Computed values

r²SCAN gives Ta2CoP (Amm2) an E$_{form}$ of -0.60 eV/atom. r2SCAN+rVV10 predicts that C$_{10}$H$_{14}$Cl$_{6}$S$_{2}$Sb$_{2}$ (P2$_{1}$/c, #14) has an E$_{form}$ of -0.33 eV/atom. r²SCAN gives KAuC$_{2}$ (P4/mmm, #123) an E$_{form}$ of 0.12 eV/atom. r2SCAN+U+rVV10 gives K2MnCl4 (P21/c) an E$_{form}$ of -1.98 eV/atom. r²SCAN predicts that Mg$_{2}$MoB$_{6}$ (P6/mmm, #191) has an E$_{form}$ of -0.32 eV/atom. r²SCAN predicts that ZrTaCo$_{2}$ (Amm2, #38) has an E$_{form}$ of -0.16 eV/atom. r2SCAN+rVV10 predicts that Y$_{5}$IrTe$_{4}$ (I4/mmm, #139) has an E$_{form}$ of -1.41 eV/atom. r²SCAN predicts that Ca2ZrPt3Ge4 (P-4m2) has an E$_{form}$ of -0.84 eV/atom. r2SCAN+U predicts that Cs$_{3}$Sr$_{2}$UO$_{6}$ (C2/m, #12) has an E$_{form}$ of -2.72 eV/atom. r2SCAN+rVV10 predicts that C18H12Br2N2Pd (P-1) has an E$_{form}$ of -0.02 eV/atom. r2SCAN+rVV10 gives C$_{5}$H$_{3}$ClN$_{2}$O$_{2}$ (P2$_{1}$/c, #14) an E$_{form}$ of -0.06 eV/atom. r²SCAN predicts that MgHfPt2Al2 (P-3m1) has an E$_{form}$ of -0.94 eV/atom.